First-principles data

ωB97M-V/SMD//B3LYP-D4 with no outer waters predicts that [VO(C<sub>6</sub>H<sub>4</sub>O<sub>2</sub>)(H<sub>2</sub>O)<sub>3</sub>](aq) (distorted octahedral, doublet, ligand bound by 2 phenolic O; ligand, in any protonation state: catecholate) has a HOMO energy of -7.632 eV, a LUMO energy (may be a diffuse state) of 0.572 eV, a continuum solvation energy of -184.2 kJ/mol and a dipole moment of 14.42 D.